Computed values

- LaAg₂O₄ (No. 15): r²SCAN-L density of states within about 0.4 eV of the Fermi energy 0.476 states/eV per atom